First-principles data

compound; symmetry; case; theory; remark; result
ordered Hf0.25Zr0.75N; P-6m2; -; r2SCAN+D3(BJ)-ATM; -; mean density of states in a window of roughly ±0.4 eV centred on EF 0.252 states/eV per atom
Li2PbGeS3Se; Cm; (010) facet, thickness t = 13.8 Å; EV93; -; calculated min. direct gap 2.537 eV
V2TiO5; Cmcm; (001) facet, thickness t = 14.6 Å; r2SCAN; -; electron affinity (EA) 3.59 eV
Ta2W; I4/mmm; -; HSE06; -; calculated band gap 0.00 eV
BaIn2Te4; I422; (100) facet, thickness t = 4.2 Å; r2SCAN+D3(BJ)-ATM; -; calculated band gap 2.05 eV
ScPo; P63/mmc; -; LDA; doubtful; mean magnitude of the group velocity on the Fermi surface 2.902 10⁵ m/s
RbTl2InBr4; P2/m; substitutional lead on the thallium site (Pb_{Tl}) (site 1 of 2), substituted fraction x = 1/8; r2SCAN; -; ΔE_sub 1.57 eV
Ta2MoGe2Si4; C2; -; LDA; -; mean density of states in a window of roughly ±0.2 eV centred on EF 0.330 states/eV per atom
Zn3CoTe4O12; P-1; -; MACE-MPA-0 (machine-learned potential); -; "shear modulus (VRH average) 35.70 GPa; E_Hill 95.20 GPa; highest Γ-point phonon frequency of the simulation cell 651.5 cm⁻¹; E_mix (ref. CoTeO3 and ZnTeO3, both Pnma) 2.696 meV per atom; Voigt-Reuss-Hill Poisson ratio ν_VRH 0.333; speed of sound (longitudinal, polycrystalline) 4.767 km/s"
CuInSn; F-43m; (110) facet, thickness t = 17.8 Å; HSE06; -; calculated band gap 0.00 eV
Y8As4PSe3; R-3m; neutral yttrium vacancy defect (v_{Y}) (next to 3 As, 1 P and 2 Se), supercell size: 32 atoms, reference: pure elements; HSE06; doubtful: it includes the strain energy of another functional's geometry; E_form 3.44 eV
BaMg2Sb2; C2/c; substitutional tellurium on the antimony site (Te_{Sb}), substituted fraction x = 1/16; r2SCAN; doubtful; net spin magnetization integrated over the cell 0.998 μB
SrYCr2O8; I-4m2; substitutional cobalt on the chromium site (Co_{Cr}) (site 2 of 2), substituted fraction x = 1/6; r2SCAN+rVV10; -; "mean density of states in a window of roughly ±0.4 eV centred on EF 0.342 states/eV per atom; spin polarization near EF 49.07 %; net spin magnetization integrated over the cell 5.934 μB; maximum spin magnetic moment on a single atom 3.065 μB"
ordered Sc0.4In0.4Al0.2N; R-3m; neutral indium vacancy defect (v_{In}), 40-atom simulation cell; HSE06; -; "calculated maximum gap around the Fermi energy 1.454 eV; calculated energy gap between occupied and unoccupied states 0.000 eV; maximum spin magnetic moment on a single atom 0.527 μB"
Mg3ZnAl3Ge2; P31m; neutral magnesium self-interstitial (Mg_{i}), supercell size: 27 atoms, reference: pure elements; PBEsol; -; E_form 2.78 eV
Zr3SiO; Cmcm; (100) facet, thickness t = 7.0 Å; HSE06; -; work function 3.03 eV
CsK2OsO4; I-4m2; substitutional cobalt on the osmium site (Co_{Os}), substituted fraction x = 1/4; r2SCAN; -; "mean density of states in a window of roughly ±0.4 eV centred on EF 0.317 states/eV per atom; spin polarization near EF -0.37 %; net spin magnetization integrated over the cell 3.88 μB; maximum spin magnetic moment on a single atom 2.078 μB"
CsRbCaCl4; -; (100) film, about 8 Å thick, with Ba for the outermost Ca; HSEsol; -; ionization energy 7.07 eV
ordered AlP0.25As0.75; I-42m; substitutional antimony on the phosphorus site (Sb_{P}), substituted fraction x = 1/5; PBEsol+D3(BJ); doubtful: it includes the strain energy of another functional's geometry; ΔE_sub 1.16 eV
Ca2ZnNAs; P21/m; -; PBEsol; doubtful; static dielectric constant κ 19.7
Zr3TaSe8; -; neutral selenium vacancy defect (v_{Se}) (site 1 of 4) in a sheet, supercell size: 36 atoms, reference: pure elements; HSE06; doubtful: it includes the strain energy of another functional's geometry; E_form 2.51 eV
Sr2PdZn; R3m; -; PBEsol; -; mean density of states in a window of roughly ±0.2 eV centred on EF 0.627 states/eV per atom
Ti4Ni7AgAl4; P-43m; -; SevenNet-0 (machine-learned potential); -; ΔHf -0.56 eV atom⁻¹
Hf2TiSe3Te3; P3m1; substitutional bismuth on the tellurium site (Bi_{Te}) (site 1 of 3), substituted fraction x = 1/12; rVV10; -; mean density of states in a window of roughly ±0.4 eV centred on EF 0.353 states/eV per atom